## C18H22N4O4 (P-1)
r2SCAN+rVV10 results
electron effective mass for density of states calculations: 4.6 m_e
300 K effective density of conduction-band states N_C: 2.5e+20 cm^-3
energy separation between the two lowest conduction bands: 2.14 eV
hole density-of-states effective mass: 23 m_e
N_V (300 K): 2.8e+21 cm^-3
splitting of the top two valence bands: 0.00 eV

## RbLiTeI6 (P312)
r2SCAN+rVV10 results
electron effective mass for density of states calculations: 2.8 m_e
300 K effective density of conduction-band states N_C: 1.2e+20 cm^-3
energy separation between the two lowest conduction bands: 0.15 eV
effective mass of holes: 8.1 m_e
hole density-of-states effective mass: 17 m_e
N_V (300 K): 1.7e+21 cm^-3

## C14H11F6N2OP (P-1)
r2SCAN+rVV10 results
electron effective mass for density of states calculations: 2.9 m_e
300 K effective density of conduction-band states N_C: 1.3e+20 cm^-3
energy separation between the two lowest conduction bands: 0.09 eV
effective mass of holes: 3.8 m_e
hole density-of-states effective mass: 5.0 m_e
N_V (300 K): 2.8e+20 cm^-3

## K5NbO5 (C2/c)
DFT-r2SCAN results
electron effective mass for density of states calculations: 0.60 m_e
300 K effective density of conduction-band states N_C: 1.2e+19 cm^-3
energy separation between the two lowest conduction bands: 0.77 eV
effective mass of holes: 20 m_e
hole density-of-states effective mass: 23 m_e
N_V (300 K): 2.8e+21 cm^-3

## KCeSiSe4 (P2_1)
r2SCAN+rVV10 results
electron effective mass for density of states calculations: 15 m_e
300 K effective density of conduction-band states N_C: 1.4e+21 cm^-3
gap to the next-higher conduction band in the same spin channel: 0.00 eV
exchange splitting between the conduction band minima of the two spin channels: 0.66 eV
hole density-of-states effective mass: 14 m_e
N_V (300 K): 1.3e+21 cm^-3

## CoNb2O6 (P42/mnm)
r2SCAN+U results
electron effective mass for density of states calculations: 4.6 m_e
300 K effective density of conduction-band states N_C: 2.5e+20 cm^-3
gap to the next-higher conduction band in the same spin channel: 0.01 eV
effective mass of holes: 5.1 m_e
hole density-of-states effective mass: 6.5 m_e
N_V (300 K): 4.1e+20 cm^-3

## Ca3PuBr8 (R-3m)
r2SCAN+rVV10 results
electron effective mass for density of states calculations: 0.78 m_e
300 K effective density of conduction-band states N_C: 1.7e+19 cm^-3
gap to the next-higher conduction band in the same spin channel: 0.00 eV
exchange splitting between the conduction band minima of the two spin channels: 0.31 eV
effective mass of holes: 43 m_e
hole density-of-states effective mass: 15 m_e

## MoP2O7 (P2_1)
r2SCAN+U results
electron effective mass for density of states calculations: 6.9 m_e
300 K effective density of conduction-band states N_C: 4.6e+20 cm^-3
gap to the next-higher conduction band in the same spin channel: 0.00 eV
exchange splitting between the conduction band minima of the two spin channels: 1.15 eV
effective mass of holes: 9.5 m_e
hole density-of-states effective mass: 10 m_e

## PrNbO4 (C2/c)
DFT-r2SCAN results
electron effective mass for density of states calculations: 1.5 m_e
300 K effective density of conduction-band states N_C: 4.8e+19 cm^-3
energy separation between the two lowest conduction bands: 0.18 eV
effective mass of holes: 2.3 m_e
hole density-of-states effective mass: 3.5 m_e
N_V (300 K): 1.6e+20 cm^-3

## Y3MoO7 (C222_1)
r2SCAN+U results
electron effective mass for density of states calculations: 0.74 m_e
300 K effective density of conduction-band states N_C: 1.6e+19 cm^-3
gap to the next-higher conduction band in the same spin channel: 0.41 eV
exchange splitting between the conduction band minima of the two spin channels: 0.53 eV
effective mass of holes: 2.9 m_e
hole density-of-states effective mass: 3.0 m_e

## Ge3TeSe2 (P3m1)
r2SCAN+rVV10 results
electron effective mass for density of states calculations: 0.80 m_e
300 K effective density of conduction-band states N_C: 1.8e+19 cm^-3
energy separation between the two lowest conduction bands: 0.41 eV
effective mass of holes: 0.34 m_e
hole density-of-states effective mass: 1.4 m_e
N_V (300 K): 4e+19 cm^-3

## NaUI6 (C2)
r2SCAN+U results
electron effective mass for density of states calculations: 8.2 m_e
300 K effective density of conduction-band states N_C: 5.9e+20 cm^-3
gap to the next-higher conduction band in the same spin channel: 0.00 eV
effective mass of holes: 2.0 m_e
hole density-of-states effective mass: 2.5 m_e
N_V (300 K): 1e+20 cm^-3

## C17H14N2O4 (P-1)
r2SCAN+rVV10 results
electron effective mass for density of states calculations: 11 m_e
300 K effective density of conduction-band states N_C: 8.8e+20 cm^-3
energy separation between the two lowest conduction bands: 0.00 eV
effective mass of holes: 5.5 m_e
hole density-of-states effective mass: 7.4 m_e
N_V (300 K): 5.1e+20 cm^-3

## Tl2Ba(CO3)2 (R-3m)
DFT-r2SCAN results
electron effective mass for density of states calculations: 0.78 m_e
300 K effective density of conduction-band states N_C: 1.7e+19 cm^-3
energy separation between the two lowest conduction bands: 1.18 eV
effective mass of holes: 4.0 m_e
hole density-of-states effective mass: 5.0 m_e
N_V (300 K): 2.8e+20 cm^-3

## KMoTeO6 (P-31c)
DFT-r2SCAN results
electron effective mass for density of states calculations: 3.0 m_e
300 K effective density of conduction-band states N_C: 1.3e+20 cm^-3
gap to the next-higher conduction band in the same spin channel: 0.00 eV
effective mass of holes: 2.3 m_e
hole density-of-states effective mass: 5.3 m_e
N_V (300 K): 3e+20 cm^-3

## MnF2 (Pbcn)
r2SCAN+U results
electron effective mass for density of states calculations: 0.52 m_e
300 K effective density of conduction-band states N_C: 9.4e+18 cm^-3
gap to the next-higher conduction band in the same spin channel: 1.83 eV
effective mass of holes: 9.7 m_e
hole density-of-states effective mass: 15 m_e
N_V (300 K): 1.5e+21 cm^-3